{"formula": "OsW4", "sg": "No. 87", "xc": "r2SCAN", "calculated density [g/cm3]": 19.72, "energy above the convex hull of competing phases [meV atom⁻¹]": 146, "cohesive energy (E_coh) [eV/atom]": 7.87, "D(E_F) [per eV per atom]": 0.77}
{"formula": "Mo2PoO8", "sg": "P-3m1", "xc": "r2SCAN+D4", "calculated density [g/cm3]": 5.50}
{"formula": "Pd2LiH", "sg": "No. 139", "xc": "r2SCAN", "calculated density [g/cm3]": 8.38, "cohesive energy (E_coh) [eV/atom]": 3.36, "D(E_F) [per eV per atom]": 0.297}
{"formula": "HgMg2Ra3", "sg": "No. 123", "xc": "PBEsol", "calculated density [g/cm3]": 6.33, "D(E_F) [per eV per atom]": 0.65}
{"formula": "PtNa2Cl4", "sg": "No. 83", "xc": "r2SCAN", "calculated density [g/cm3]": 3.70}
{"formula": "B8 BaO", "xc": "r2SCAN", "calculated density [g/cm3]": 6.02, "energy above the convex hull of competing phases [meV atom⁻¹]": 120, "cohesive energy (E_coh) [eV/atom]": 5.08, "expt.": "BaO (Fm-3m): cohesive energy 984 kJ/mol (heats of formation); BaO (rock salt, Fm-3m): density 5.992 g/cm³ (298 K, X-ray density)"}
{"formula": "Ti4Ca3BaO12", "sg": "No. 6", "xc": "r2SCAN+rVV10", "calculated density [g/cm3]": 4.60, "cohesive energy (E_coh) [eV/atom]": 6.61}
{"formula": "TlNa3F6", "sg": "No. 165", "xc": "r2SCAN", "calculated density [g/cm3]": 4.47, "cohesive energy (E_coh) [eV/atom]": 3.66}
{"formula": "In2IBr", "sg": "No. 59", "xc": "r2SCAN", "calculated density [g/cm3]": 5.15, "energy above the convex hull of competing phases [meV atom⁻¹]": 6, "cohesive energy (E_coh) [eV/atom]": 2.49}
{"formula": "PtAlGe", "sg": "F-43m", "xc": "r2SCAN", "calculated density [g/cm3]": 9.40, "energy above the convex hull of competing phases [meV atom⁻¹]": 55, "cohesive energy (E_coh) [eV/atom]": 5.07, "D(E_F) [per eV per atom]": 0.34}
{"formula": "KYHgTe3", "sg": "Cmcm", "xc": "r2SCAN+rVV10", "calculated density [g/cm3]": 5.88, "energy above the convex hull of competing phases [meV atom⁻¹]": 16, "cohesive energy (E_coh) [eV/atom]": 3.40}
{"formula": "Tl3RbBr4", "sg": "No. 229", "xc": "r2SCAN+rVV10", "calculated density [g/cm3]": 6.73, "energy above the convex hull of competing phases [meV atom⁻¹]": 1, "cohesive energy (E_coh) [eV/atom]": 2.94}
{"formula": "Li3Pa7P6S10", "sg": "P1", "xc": "r2SCAN+rVV10", "calculated density [g/cm3]": 6.18, "cohesive energy (E_coh) [eV/atom]": 5.49}
{"formula": "TlSb2", "sg": "No. 74", "xc": "r2SCAN", "calculated density [g/cm3]": 7.80, "cohesive energy (E_coh) [eV/atom]": 2.29, "D(E_F) [per eV per atom]": 0.513}
{"formula": "ZnHgPd2", "sg": "No. 123", "xc": "PBEsol", "calculated density [g/cm3]": 12.97, "D(E_F) [per eV per atom]": 0.23}
{"formula": "TeBr2", "sg": "Cmcm", "xc": "r2SCAN+D4", "calculated density [g/cm3]": 4.76, "energy above the convex hull of competing phases [meV atom⁻¹]": 151, "expt.": "TeBr2 (phase not stated): density 5.24 g/cm³"}